Computed values

substrate-free Hf₀.₅Zr₀.₅O₂ film with a thickness of 8 cation layers, cut parallel to the (101) plane of the polar Pca21 crystal, polar axis c, Hf and Zr in alternate planes, with 1 × (OH⁻ added on the positive face and H⁺ added on the negative face) per 37 Å² cell; one-shot HSE06 on r2SCAN+rVV10 orbitals and geometries (remark: not checked against measurements; sensitive to the arrangement of H); change in ionisation energy from the bare film (from the bulk band edge, mean of both faces): -0.45 eV
cleavage of the As(SH)–SH bond in gas-phase As(SH)₂; CCSD(T)//ωB97X-D3(BJ) (remark: not checked against measurements); bond dissociation energy at 0 K: 2.47 eV
gas-phase ion-pair formation e⁻ + GeMe3Et → GeMe2Et⁺ + CH3⁻ + e⁻; B2GP-PLYP-D3(BJ)//ωB97X-D3(BJ) (remark: not checked against measurements); thermochemical threshold energy at 0 K: 9.61 eV
gaseous RhH(CO)3⁻, doublet, anion of: tricarbonylhydridorhodium; ωB97X-D3(BJ); zero-point energy: 0.807 eV; lowest harmonic wavenumber: 55 cm-1; highest harmonic wavenumber: 2059 cm-1
OH-terminated α-cristobalite SiO₂(101) bearing 4.9 single Si–OH groups per square nanometer, C atom (in a molecule with no bond to the surface; bonded to 3 H and Si; one of 2 alike) of intact adsorbed SiMe2(NMe2)2, coverage 0.61 per nm²; r2SCAN on r2SCAN+rVV10 geometries; Bader charge of C (ground state): -0.70 e; Bader charge of C (with the core hole, counting its charge): -1.39 e; adsorbate's gain of Bader electrons with the core hole (which overstates the charge transfer): 0.04
gaseous SeOF, name: fluorooxoselenium; CCSD(T)//ωB97X-D3(BJ); adiabatic electron affinity: 1.78 eV
AlN(10-10), with one NH2 on each top Al and one H on each top N, reaction N-AlMeCl* + H → N-AlCl(CH2)* + H2 (hydrogen abstraction by a radical; following N-H* + AlMe2Cl → N-AlMeCl* + CH4; the grafted Al is bonded to one N and one NH2 of the surface), 0.93 nm² cell; transition-state theory on RPBE//r2SCAN+rVV10 (remark: not checked against measurements); log10 of the rate of crossing the barrier in s⁻¹ (from the gas at 1 Torr, per free site, 100 °C): 3.3; log10 of the rate of crossing the barrier in s⁻¹ (from the gas at 1 Torr, per free site, 200 °C): 3.7; log10 of the rate of crossing the barrier in s⁻¹ (from the gas at 1 Torr, per free site, 300 °C): 4.0; log10 of the rate of crossing the barrier in s⁻¹ (from the gas at 1 Torr, per free site, 400 °C): 4.2
transition state for the gas-phase silylation reaction WO₂Cl₂ + SiH₄ → WO₂(SiH₃)Cl + HCl, singlet path; ωB97X-D3(BJ); magnitude of the imaginary frequency: 618 cm-1; W-H distance (additional bond between the two reactants): 2.06 Å; W-H Mayer bond order (additional bond between the two reactants): 0.17; total Hirshfeld charge on the first reactant's atoms: -0.13 e